Relaxed structures from a DFT study of cyclo[C(CH2CH3)(SiCl2)CHCHCHCH] adsorbed on Co/Si-terminated CoSi2(110)

They can include metastable forms and reference structures, such as a clean host or a free molecule. Learned potentials proposed many of the starting structures, and made any amorphous part.

A slab (C7Cl2Co40H9Si81), relaxed in rev-vdW-DF2 with the first 72 atoms held:
139
Lattice="13.1029 0 0 -4.3676 12.3535 0 0 0 27.5" pbc="T T F"
Co 0 0 6
Co 6.551 0 6
Si 2.184 0.772 6
Si 8.735 0.772 6
Si 0 2.316 6
Si 6.551 2.316 6
Co 2.184 3.088 6
Co 8.735 3.088 6
Si 4.368 3.861 6
Si 10.919 3.861 6
Si 2.184 5.405 6
Si 8.735 5.405 6
Co -2.184 6.177 6
Co 4.368 6.177 6
Si 0 6.949 6
Si 6.551 6.949 6
Si -2.184 8.493 6
Si 4.368 8.493 6
Co 0 9.265 6
Co 6.552 9.265 6
Si 2.184 10.037 6
Si 8.735 10.037 6
Si 0 11.581 6
Si 6.551 11.581 6
Co 3.276 0 7.891
Co 9.827 0 7.891
Si 5.46 0.772 7.891
Si 12.011 0.772 7.891
Si 3.276 2.316 7.891
Si 9.827 2.316 7.891
Co -1.092 3.088 7.891
Co 5.459 3.088 7.891
Si 1.092 3.861 7.891
Si 7.643 3.861 7.891
Si -1.092 5.405 7.891
Si 5.46 5.405 7.891
Co 1.092 6.177 7.891
Co 7.643 6.177 7.891
Si 3.276 6.949 7.891
Si 9.827 6.949 7.891
Si 1.092 8.493 7.891
Si 7.643 8.493 7.891
Co -3.276 9.265 7.891
Co 3.276 9.265 7.891
Si -1.092 10.037 7.891
Si 5.46 10.037 7.891
Si -3.276 11.581 7.891
Si 3.276 11.581 7.891
Co 0 0 9.783
Co 6.551 0 9.783
Si 2.184 0.772 9.783
Si 8.735 0.772 9.783
Si 0 2.316 9.783
Si 6.551 2.316 9.783
Co 2.184 3.088 9.783
Co 8.735 3.088 9.783
Si 4.368 3.861 9.783
Si 10.919 3.861 9.783
Si 2.184 5.405 9.783
Si 8.735 5.405 9.783
Co -2.184 6.177 9.783
Co 4.368 6.177 9.783
Si 0 6.949 9.783
Si 6.551 6.949 9.783
Si -2.184 8.493 9.783
Si 4.368 8.493 9.783
Co 0 9.265 9.783
Co 6.552 9.265 9.783
Si 2.184 10.037 9.783
Si 8.735 10.037 9.783
Si 0 11.581 9.783
Si 6.551 11.581 9.783
Co 3.254 0.006 11.626
Si 7.609 3.867 11.616
Co 1.053 6.175 11.634
Co -3.258 9.254 11.617
Co 3.293 9.258 11.625
Co 5.459 12.347 11.619
Si 5.446 0.742 11.679
Si 12.012 0.745 11.696
Si 3.247 2.316 11.7
Si 9.802 2.296 11.664
Co 5.444 3.091 11.672
Si 1.103 3.859 11.692
Si 5.454 5.423 11.695
Co 7.678 6.192 11.738
Si 3.265 6.942 11.683
Si 9.892 6.958 11.74
Si 1.099 8.527 11.665
Si 7.652 8.541 11.709
Si -1.073 10.039 11.69
Si 5.48 10.036 11.71
Si -3.298 11.57 11.702
Si 3.262 11.578 11.688
Co 11.993 3.1 11.757
Si -1.141 5.412 11.778
Si 8.864 5.332 13.444
Si 8.728 0.751 13.535
Si 0.07 2.221 13.469
Si 6.548 2.234 13.492
Co 8.64 3.084 13.509
Si 4.322 3.894 13.499
Si 2.164 5.418 13.538
Co 4.351 6.21 13.55
Si 0.051 7.031 13.464
Si 6.484 7.043 13.487
Si 2.238 9.995 13.542
Si -0.054 11.619 13.547
Si 2.209 0.728 13.576
Co 2.175 3.08 13.575
Si -2.189 8.597 13.567
Si 4.354 8.553 13.576
Co 0.027 9.301 13.562
Co 6.581 9.327 13.598
Si 8.828 9.964 13.598
Si 6.476 11.656 13.564
Co 2.153 12.311 13.558
Co 8.714 12.296 13.583
Si 10.846 3.729 13.657
Co -2.159 6.23 13.819
C -1.055 5.363 15.476
C 11.264 4.074 15.551
H 0.033 5.375 15.551
Si 8.448 3.469 15.691
C 9.863 5.975 15.798
C -1.891 6.471 15.788
H 11.777 3.246 16.063
H 9.022 6.616 16.072
H -1.558 7.461 16.1
C 9.948 4.519 16.266
Cl 6.734 4.561 16.322
Cl 8.411 1.774 16.941
C 10.224 4.477 17.801
H 11.188 4.989 17.972
H 10.374 3.421 18.077
H 8.957 6.141 18.457
H 8.217 4.542 18.674
C 9.166 5.092 18.714
H 9.523 5.07 19.753

A slab (C7Cl2Co40H9Si81), relaxed in rev-vdW-DF2 with the first 72 atoms held:
139
Lattice="13.1029 0 0 -4.3676 12.3535 0 0 0 27.5" pbc="T T F"
Co 0 0 6
Co 6.551 0 6
Si 2.184 0.772 6
Si 8.735 0.772 6
Si 0 2.316 6
Si 6.551 2.316 6
Co 2.184 3.088 6
Co 8.735 3.088 6
Si 4.368 3.861 6
Si 10.919 3.861 6
Si 2.184 5.405 6
Si 8.735 5.405 6
Co -2.184 6.177 6
Co 4.368 6.177 6
Si 0 6.949 6
Si 6.551 6.949 6
Si -2.184 8.493 6
Si 4.368 8.493 6
Co 0 9.265 6
Co 6.552 9.265 6
Si 2.184 10.037 6
Si 8.735 10.037 6
Si 0 11.581 6
Si 6.551 11.581 6
Co 3.276 0 7.891
Co 9.827 0 7.891
Si 5.46 0.772 7.891
Si 12.011 0.772 7.891
Si 3.276 2.316 7.891
Si 9.827 2.316 7.891
Co -1.092 3.088 7.891
Co 5.459 3.088 7.891
Si 1.092 3.861 7.891
Si 7.643 3.861 7.891
Si -1.092 5.405 7.891
Si 5.46 5.405 7.891
Co 1.092 6.177 7.891
Co 7.643 6.177 7.891
Si 3.276 6.949 7.891
Si 9.827 6.949 7.891
Si 1.092 8.493 7.891
Si 7.643 8.493 7.891
Co -3.276 9.265 7.891
Co 3.276 9.265 7.891
Si -1.092 10.037 7.891
Si 5.46 10.037 7.891
Si -3.276 11.581 7.891
Si 3.276 11.581 7.891
Co 0 0 9.783
Co 6.551 0 9.783
Si 2.184 0.772 9.783
Si 8.735 0.772 9.783
Si 0 2.316 9.783
Si 6.551 2.316 9.783
Co 2.184 3.088 9.783
Co 8.735 3.088 9.783
Si 4.368 3.861 9.783
Si 10.919 3.861 9.783
Si 2.184 5.405 9.783
Si 8.735 5.405 9.783
Co -2.184 6.177 9.783
Co 4.368 6.177 9.783
Si 0 6.949 9.783
Si 6.551 6.949 9.783
Si -2.184 8.493 9.783
Si 4.368 8.493 9.783
Co 0 9.265 9.783
Co 6.552 9.265 9.783
Si 2.184 10.037 9.783
Si 8.735 10.037 9.783
Si 0 11.581 9.783
Si 6.551 11.581 9.783
Si 11.911 0.875 11.455
Si 1.209 8.47 11.526
Co 5.457 3.096 11.625
Co 11.993 3.127 11.63
Co 1.129 6.199 11.63
Co 7.713 6.154 11.618
Co 3.3 9.298 11.592
Co 9.825 0.001 11.686
Si 5.429 0.77 11.659
Si 3.287 2.277 11.672
Si 9.792 2.336 11.71
Si 7.667 3.842 11.719
Si 1.113 3.861 11.704
Si -1.075 5.427 11.698
Si 5.513 5.426 11.706
Si 3.341 6.96 11.714
Si 7.594 8.445 11.727
Si -1.12 9.943 11.725
Si 5.451 10.011 11.701
Si -3.373 11.622 11.718
Si 3.243 11.583 11.687
Si 9.886 6.952 11.76
Co 9.741 9.307 11.751
Co -1.104 12.285 11.841
Co 12.61 0.186 13.326
Co 0.003 8.633 13.419
Si 6.547 2.24 13.533
Co 2.262 3.071 13.503
Si 2.052 9.868 13.549
Si 8.471 10.232 13.497
Co 2.028 12.236 13.484
Si 1.855 0.71 13.572
Si 8.615 0.728 13.565
Si 0.033 2.425 13.61
Co 8.753 3.074 13.573
Si 4.45 3.906 13.585
Si 10.963 3.864 13.595
Si 2.389 5.375 13.556
Si 8.852 5.421 13.579
Co -1.959 6.248 13.64
Co 4.543 6.325 13.584
Si -2.282 8.574 13.613
Co 6.361 9.046 13.591
Si 6.825 6.79 13.676
Si 4.106 8.6 13.655
Si -0.113 11.12 13.692
Si 6.255 11.369 13.695
Si 0.329 6.463 13.761
C -3.59 10.654 15.092
C -2.546 11.853 15.1
C -2.757 9.396 15.343
C -1.154 11.201 15.361
Si -0.226 8.496 15.622
H 9.781 8.634 15.901
H 8.788 10.819 15.907
H 1.56 0.148 15.955
H -0.549 11.853 16.016
Cl -1.418 6.639 16.136
C -1.48 9.859 16.085
Cl 1.324 8.438 17.015
C -1.699 10.149 17.587
H -2.423 10.981 17.668
H -0.747 10.536 17.99
H 9.99 8.55 18.092
H -1.432 8.195 18.541
C -2.179 8.996 18.465
H -2.374 9.364 19.483

A slab (C7Cl2Co40H9Si81), relaxed in rev-vdW-DF2 with the first 72 atoms held:
139
Lattice="13.1029 0 0 -4.3676 12.3535 0 0 0 27.5" pbc="T T F"
Co 0 0 6
Co 6.551 0 6
Si 2.184 0.772 6
Si 8.735 0.772 6
Si 0 2.316 6
Si 6.551 2.316 6
Co 2.184 3.088 6
Co 8.735 3.088 6
Si 4.368 3.861 6
Si 10.919 3.861 6
Si 2.184 5.405 6
Si 8.735 5.405 6
Co -2.184 6.177 6
Co 4.368 6.177 6
Si 0 6.949 6
Si 6.551 6.949 6
Si -2.184 8.493 6
Si 4.368 8.493 6
Co 0 9.265 6
Co 6.552 9.265 6
Si 2.184 10.037 6
Si 8.735 10.037 6
Si 0 11.581 6
Si 6.551 11.581 6
Co 3.276 0 7.891
Co 9.827 0 7.891
Si 5.46 0.772 7.891
Si 12.011 0.772 7.891
Si 3.276 2.316 7.891
Si 9.827 2.316 7.891
Co -1.092 3.088 7.891
Co 5.459 3.088 7.891
Si 1.092 3.861 7.891
Si 7.643 3.861 7.891
Si -1.092 5.405 7.891
Si 5.46 5.405 7.891
Co 1.092 6.177 7.891
Co 7.643 6.177 7.891
Si 3.276 6.949 7.891
Si 9.827 6.949 7.891
Si 1.092 8.493 7.891
Si 7.643 8.493 7.891
Co -3.276 9.265 7.891
Co 3.276 9.265 7.891
Si -1.092 10.037 7.891
Si 5.46 10.037 7.891
Si -3.276 11.581 7.891
Si 3.276 11.581 7.891
Co 0 0 9.783
Co 6.551 0 9.783
Si 2.184 0.772 9.783
Si 8.735 0.772 9.783
Si 0 2.316 9.783
Si 6.551 2.316 9.783
Co 2.184 3.088 9.783
Co 8.735 3.088 9.783
Si 4.368 3.861 9.783
Si 10.919 3.861 9.783
Si 2.184 5.405 9.783
Si 8.735 5.405 9.783
Co -2.184 6.177 9.783
Co 4.368 6.177 9.783
Si 0 6.949 9.783
Si 6.551 6.949 9.783
Si -2.184 8.493 9.783
Si 4.368 8.493 9.783
Co 0 9.265 9.783
Co 6.552 9.265 9.783
Si 2.184 10.037 9.783
Si 8.735 10.037 9.783
Si 0 11.581 9.783
Si 6.551 11.581 9.783
Co 11.999 3.101 11.614
Co 7.654 6.141 11.639
Co 1.106 6.159 11.626
Co 9.813 9.278 11.628
Si 3.293 11.547 11.614
Co -1.099 12.351 11.622
Co 9.828 0.035 11.74
Si 5.449 0.744 11.663
Si 12.051 0.794 11.711
Si 3.251 2.311 11.697
Si 9.817 2.374 11.735
Si 1.091 3.837 11.704
Si -1.094 5.424 11.687
Si 5.452 5.416 11.694
Si 3.287 6.923 11.702
Si 9.857 6.966 11.664
Si 1.07 8.473 11.68
Si 7.637 8.482 11.687
Co 3.283 9.249 11.659
Si -1.091 10.022 11.688
Si 5.476 10.035 11.697
Si -3.286 11.6 11.711
Co 5.476 3.077 11.758
Si 7.667 3.817 11.773
Si 8.624 0.862 13.458
Si 4.258 3.899 13.473
Si 8.799 5.473 13.463
Si 0.054 6.911 13.546
Si 6.564 6.933 13.536
Si -2.235 8.527 13.54
Si 4.392 8.474 13.513
Si 2.126 9.997 13.504
Si 6.653 11.546 13.491
Si -0.013 11.564 13.528
Co 2.211 12.259 13.504
Co 0.042 0.042 13.598
Si 2.269 0.73 13.561
Si -0.095 2.376 13.597
Co 2.141 3.054 13.584
Si 11.025 3.893 13.56
Si 2.132 5.418 13.576
Co -2.158 6.213 13.56
Co 4.362 6.171 13.58
Co -0.026 9.225 13.558
Co 6.579 9.257 13.558
Si 8.789 10.04 13.573
Si 6.458 2.206 13.658
Co 8.792 3.127 13.796
C 7.654 3.862 15.501
C 6.667 2.719 15.557
H 7.339 4.9 15.626
C 8.902 1.942 15.708
Si 2.602 12.193 15.687
C 8.969 3.389 15.756
H 9.768 1.341 16.002
H 5.715 2.946 16.052
H 9.813 3.988 16.099
C 7.496 1.595 16.244
Cl 4.188 10.99 16.432
Cl 0.991 11.575 16.898
C 7.541 1.74 17.803
H 8.361 2.426 18.074
H 7.819 0.762 18.228
H 5.378 1.66 18.156
H 6.068 3.302 18.226
C 6.256 2.244 18.461
H 6.347 2.164 19.554

A slab (C7Cl2Co40H9Si81), relaxed in rev-vdW-DF2 with the first 72 atoms held:
139
Lattice="13.1029 0 0 -4.3676 12.3535 0 0 0 27.5" pbc="T T F"
Co 0 0 6
Co 6.551 0 6
Si 2.184 0.772 6
Si 8.735 0.772 6
Si 0 2.316 6
Si 6.551 2.316 6
Co 2.184 3.088 6
Co 8.735 3.088 6
Si 4.368 3.861 6
Si 10.919 3.861 6
Si 2.184 5.405 6
Si 8.735 5.405 6
Co -2.184 6.177 6
Co 4.368 6.177 6
Si 0 6.949 6
Si 6.551 6.949 6
Si -2.184 8.493 6
Si 4.368 8.493 6
Co 0 9.265 6
Co 6.552 9.265 6
Si 2.184 10.037 6
Si 8.735 10.037 6
Si 0 11.581 6
Si 6.551 11.581 6
Co 3.276 0 7.891
Co 9.827 0 7.891
Si 5.46 0.772 7.891
Si 12.011 0.772 7.891
Si 3.276 2.316 7.891
Si 9.827 2.316 7.891
Co -1.092 3.088 7.891
Co 5.459 3.088 7.891
Si 1.092 3.861 7.891
Si 7.643 3.861 7.891
Si -1.092 5.405 7.891
Si 5.46 5.405 7.891
Co 1.092 6.177 7.891
Co 7.643 6.177 7.891
Si 3.276 6.949 7.891
Si 9.827 6.949 7.891
Si 1.092 8.493 7.891
Si 7.643 8.493 7.891
Co -3.276 9.265 7.891
Co 3.276 9.265 7.891
Si -1.092 10.037 7.891
Si 5.46 10.037 7.891
Si -3.276 11.581 7.891
Si 3.276 11.581 7.891
Co 0 0 9.783
Co 6.551 0 9.783
Si 2.184 0.772 9.783
Si 8.735 0.772 9.783
Si 0 2.316 9.783
Si 6.551 2.316 9.783
Co 2.184 3.088 9.783
Co 8.735 3.088 9.783
Si 4.368 3.861 9.783
Si 10.919 3.861 9.783
Si 2.184 5.405 9.783
Si 8.735 5.405 9.783
Co -2.184 6.177 9.783
Co 4.368 6.177 9.783
Si 0 6.949 9.783
Si 6.551 6.949 9.783
Si -2.184 8.493 9.783
Si 4.368 8.493 9.783
Co 0 9.265 9.783
Co 6.552 9.265 9.783
Si 2.184 10.037 9.783
Si 8.735 10.037 9.783
Si 0 11.581 9.783
Si 6.551 11.581 9.783
Co 11.995 3.102 11.617
Co 7.655 6.14 11.634
Co 1.105 6.159 11.626
Co 9.815 9.279 11.625
Si 3.294 11.552 11.616
Co -1.098 12.351 11.618
Co 9.83 0.037 11.738
Si 5.449 0.742 11.664
Si 12.053 0.796 11.709
Si 3.25 2.309 11.696
Si 9.815 2.38 11.739
Si 1.089 3.836 11.703
Si -1.096 5.423 11.69
Si 5.455 5.415 11.692
Si 3.285 6.921 11.7
Si 9.857 6.967 11.665
Si 1.068 8.47 11.679
Si 7.641 8.481 11.683
Co 3.284 9.251 11.673
Si -1.09 10.023 11.688
Si 5.479 10.038 11.695
Si -3.284 11.601 11.71
Co 5.476 3.076 11.758
Si 7.667 3.817 11.778
Si 8.623 0.869 13.443
Si 4.255 3.894 13.471
Si 8.795 5.48 13.465
Si 0.054 6.91 13.547
Si 6.571 6.934 13.538
Si -2.241 8.53 13.542
Si 4.417 8.459 13.498
Co 6.59 9.26 13.549
Si 2.107 10.008 13.491
Si 6.664 11.549 13.487
Si -0.018 11.568 13.535
Co 2.211 12.263 13.508
Co 0.049 0.049 13.598
Si 2.28 0.725 13.564
Si -0.1 2.38 13.599
Co 2.137 3.049 13.584
Si 11.019 3.89 13.566
Si 2.134 5.413 13.576
Co -2.159 6.214 13.562
Co 4.363 6.165 13.576
Co -0.029 9.222 13.558
Si 8.798 10.045 13.576
Si 6.452 2.205 13.659
Co 8.779 3.129 13.817
C 7.602 3.879 15.479
C 6.645 2.712 15.554
H 7.253 4.909 15.56
Si 2.638 12.207 15.69
C 8.904 2.017 15.79
C 8.925 3.455 15.786
H 9.787 1.436 16.062
H 5.696 2.92 16.069
H 9.749 4.096 16.099
C 7.503 1.616 16.265
Cl 4.234 10.948 16.318
Cl 1.052 11.616 16.942
C 7.38 1.859 17.801
H 7.546 2.938 17.973
H 6.335 1.652 18.082
H 9.373 1.208 18.442
C 8.315 1.062 18.707
H 3.738 12.339 18.67
H 8.185 1.393 19.747
